Simulation summary

| compound | symmetry | functional | stiffness matrix element C44 [GPa] | ν_VRH | longitudinal sound speed in the polycrystalline material [km/s] | polycrystalline transverse sound velocity [km/s] | θ_D from the mean sound velocity [K] |
|---|---|---|---|---|---|---|---|
| SnCaN2 | R-3m | r²SCAN | 94.65 | 0.232 | 7.073 | 4.181 | 584.4 |